Simulation summary

Task: estimate the r2SCAN linear response, mean field result for orthorhombic FeCo3 [Immm] (transition: Curie).
Answer: mean-field Curie temperature by linear response 2813 K

Task: estimate the r2SCAN linear response, mean field result for orthorhombic CuMnSe2 [Pna2_1] (transition: Curie).
Answer: mean-field Curie temperature by linear response 521 K

Task: estimate the r2SCAN linear response, mean field result for monoclinic Cs3CoFeO5 [Pm] (transition: Curie).
Answer: mean-field Curie temperature by linear response 1509 K

Q: What does PBE linear response, mean field give for MnNi3 [P63/mmc] (transition: Curie)?
A: The mean-field Curie temperature by linear response is 566 K.

Q: What does r2SCAN linear response, mean field give for cubic Fe7Pt [Im-3m] (transition: Curie)?
A: The mean-field Curie temperature by linear response is 2320 K.

Task: estimate the PBE linear response, mean field result for hexagonal Mn3Fe3Si2P [P-62m] (transition: Curie).
Answer: mean-field Curie temperature by linear response 1414 K